[RPBE] Ge diffusion along the coincidence interface of Cu(111) with Ti-terminated TiN(111), matched at 4:3 surface cells, rotated by 30°, TiN strained by -2.4% and -2.4% (remark: the same calculation in r2SCAN missed its lab check; an idealized interface): vacancy-mediated migration barrier of substitutional Ge on Cu sites along [-101], as an Ge–vacancy pair = 0.66 eV, vacancy-mediated migration barrier of substitutional Ge on Cu sites along [1-21], as an Ge–vacancy pair = 0.66 eV